We ran DFT-PBEsol on palladium replacing indium (PdIn) in bixbyite In$_{2}$O$_{3}$ (Ia-3) (+1 charge state, on the S$_{6}$ indium site) and found that its palladium–oxygen distance for the 6 closest oxygen neighbors is 2.03 Å and its spring constant along the Pd–O axis for each of the 6 nearest O atoms is 7.8 eV/Å².